Simulation summary

CH<sub>3</sub>CH<sub>2</sub>O adsorbed on Ru(0001) precovered with 0.6 cymene per nm², 1.59 nm² cell, cymene: p-cymene; optB88-vdW//rev-vdW-DF2 (remark: the same calculation in rev-vdW-DF2 missed its lab check on clean surfaces; the clean surface's cell may differ in width); change in adsorption energy from the clean surface (positive if weaker) 0.07 eV
(CH<sub>3</sub>)<sub>3</sub>CNH<sub>2</sub> adsorbed on ethylbenzene-precovered Mo(110) (1.7 PhEt/nm²), 1.75 nm² cell, PhEt: ethylbenzene; RPBE//rev-vdW-DF2 (remark: the same calculation in rev-vdW-DF2 missed its lab check on clean surfaces; the search may have missed a lower arrangement of the layer; the clean surface's cell may differ in width); change in adsorption energy from the clean surface (positive if weaker) 0.43 eV